Task: estimate the MACE-MPA-0 (machine-learned potential) result for Ba2GaO3Br [P4/nmm] (remark: doubtful: the cell is unstable against strain in DFT).
Answer: shear modulus (Hill average) 16.79 GPa, Young's modulus (Hill average) 40.98 GPa, elastic constant C11 84.81 GPa, elastic constant C12 46.05 GPa, elastic constant C13 5.66 GPa and elastic constant C33 17.22 GPa

Task: estimate the rVV10 result for Cr2Br7Cl [Cm] (in the Mo2Br7Cl lattice).
Answer: largest spin moment on one atom 2.506 μB

Q: What does GGA-PBEsol give for KNaBa2Br6 [R3] (remark: doubtful)?
A: The hole mass (harmonic mean over directions) is 1.424 m_e.

Task: estimate the HSE06+BSE result for Rb2SnH5F [I4mm].
Answer: median energy of the optical transitions 6.411 eV